DFT results

When Ni2AgSn4 (space group R-3m) is calculated with r²SCAN, the lattice constant a is 4.244 Å, the lattice constant c is 26.71 Å, the density is 8.371 g/cm³, the mean distance to the nearest neighbour is 2.636 Å and the shortest distance between two atoms is 2.597 Å.
When the (110) surface of TaCo2In (space group Fm-3m) (6.4 Å thick layer) is calculated with GGA-PBEsol, the work function is 4.59 eV.
We ran PET-OMat-S (machine-learned potential) on Pt_Ta in wolframite indium tantalate (space group P2/c) (1 of 4 replaced) and found that its substitution energy is 9.50 eV.
When Mg3Y3RhCuZn (space group P3) is calculated with DFT-LDA, the density of states within about 0.4 eV of the Fermi level is 0.792 states/eV per atom.
We ran MS2 on a neutral Sn vacancy (site 2 of 3) in Sn3Ge7Si2 (space group Cm) (36-atom cell) and found that its density of states within about 0.4 eV of the Fermi level is 0.185 states/eV per atom.
When a neutral Ga-on-As antisite (site 3 of 5) in Ga7As5Sb2 (space group P1) (28-atom cell, from the pure elements) is calculated with HSE (remark: doubtful: it includes the strain energy of another functional's geometry), the formation energy is 2.23 eV.
When Pb_Sb in Zr6VSb2 (space group P31m) (1 of 6 replaced) is calculated with r²SCAN, the substitution energy is 1.25 eV.
When the (10-10) surface of CaNi2Ga (space group P6_3/mmc) (10.6 Å thick layer) is calculated with GGA-PBEsol, the surface energy is 1.76 J/m².
We ran GGA-PBEsol on the (110) surface of Zr2Al3 (space group P4/m) (18.7 Å film) and found that its surface energy is 2.26 J/m².
We ran PET-MAD-S 1.6 (machine-learned potential) on In3Se4 (space group Fd-3m) and found that its Poisson's ratio (Hill average) is 0.369, its longitudinal speed of sound in a polycrystal is 3.605 km/s, its transverse speed of sound in a polycrystal is 1.643 km/s and its elastic Debye temperature is 182.2 K.
When the (110) surface of TaPd2Cu (space group P4/mmm) (4.0 Å thick layer) is calculated with HSE (remark: doubtful: it includes the strain energy of another functional's geometry), the surface energy is 1.94 J/m².
We ran r²SCAN on ScNiPt3Au (space group R3m) and found that its formation energy is -0.63 eV per atom.
When SrMgPd2 (space group R-3m) is calculated with HSE03, the computed band gap is 0.00 eV.
We ran r²SCAN on V_Ge⁰ in Mg2FeRh4Ge (space group P4/mmm) (supercell size: 32 atoms) and found that its density of states within about 0.4 eV of the Fermi level is 0.394 states/eV per atom, its spin polarisation near the Fermi level is 0.42 %, its net spin moment of the cell is 18.26 μB and its largest spin moment on one atom is 3.526 μB.
We ran HISS on Mn3CdGe2 (space group P6/mmm) and found that its density of states within about 0.4 eV of the Fermi level is 0.481 states/eV per atom, its spin polarisation near the Fermi level is -34.69 % and its largest spin moment on one atom is 4.225 μB.
We ran GGA-PBEsol on Ga_C in B6C (space group R-3m) (with 12.5% gallium) and found that its density of states within about 0.4 eV of the Fermi level is 0.079 states/eV per atom.
We ran r²SCAN on N substituting for O (site 3 of 5) in alpha-NiMoO4 (space group C2/m) (6.25% N) and found that its net spin moment of the cell is 7 μB and its largest spin moment on one atom is 1.648 μB.
We ran MEAM (force field) on the (110) surface of FeCoNi (space group P4/mmm) (6.9 Å thick layer) and found that its surface energy is 2.08 J/m².
When the (11-20) surface of Cd2Zn3Se5 (space group R3m) (6.1 Å thick layer) is calculated with r²SCAN+D3(BJ)-ATM, the ionization energy is 5.90 eV.
When Na5AuBrCl3 (space group Cm) is calculated with SOGGA (remark: doubtful), the electron effective mass is 0.57 electron masses.
We ran PET-OMat-S (machine-learned potential) on La2Sc2Ge2N (space group I4/mmm) and found that its lowest optical phonon at the zone centre (negative if imaginary) is 83.93 cm⁻¹.
We ran PET-MAD-S 1.6 (machine-learned potential) on Bi_Sb (next to 2 Au and 3 Se) in AuSb3Se3 (space group P2_1/m) (1 of 12 replaced) and found that its substitution energy is -0.08 eV.
We ran r²SCAN on a neutral Sr vacancy in SrYPt2Ga2 (space group C2/m) (24-atom cell) and found that its density of states within about 0.4 eV of the Fermi level is 0.563 states/eV per atom.
When the (001) surface of ferberite (iron(II) tungstate) (space group P2/c) (9.8 Å thick layer) is calculated with r²SCAN+rVV10 (remark: doubtful: it includes the strain energy of another functional's geometry), the surface energy is 1.29 J/m².
We ran HSEsol on V_Al⁰ (site 3 of 4) in aluminum (space group P31m) (supercell size: 54 atoms) and found that its density of states within about 0.4 eV of the Fermi level is 0.398 states/eV per atom.
When the (110) surface of MgCuP (space group F-43m) (10.2 Å thick layer) is calculated with r²SCAN+D4 (remark: doubtful: it includes the strain energy of another functional's geometry), the surface energy is 0.98 J/m².
When Rb_Ag⁰ in Rb5AgSb2 (space group R-3m) (relative to the pure elements, supercell of 32 atoms) is calculated with r²SCAN, the formation energy is 1.33 eV.
When the (100) surface of Co2NiAl (space group I-4m2) (5.4 Å thick layer) is calculated with GGA-PBEsol, the computed band gap is 0.00 eV.
When the (001) surface of MgLa3Al (space group Cmcm) (10.9 Å thick layer) is calculated with BLYP, the work function is 2.18 eV.
We ran PET-OMAD-S (machine-learned potential) on Sn6SiGe3 (space group Imm2) and found that its longitudinal speed of sound in a polycrystal is 3.764 km/s, its transverse speed of sound in a polycrystal is 1.981 km/s and its elastic Debye temperature is 213.8 K.
We ran HISS+SOC on a sheet of TlHCl2 (space group P21/m) (1 layer) and found that its computed band gap is 4.28 eV.
When the (311) surface of Ni3In (space group Pm-3m) (4.4 Å film) is calculated with HISS, the magnetic moment is 0.67 μB per atom.